Computed values

DD-RSH-CAM run on cubic SrTiO3 [Pm-3m], Ru on Ti's site finished: closest ruthenium–oxygen distance, charge state -2 = 2.06 angstrom, ruthenium displacement from the lattice site in the -2 charge state = 0.00 angstrom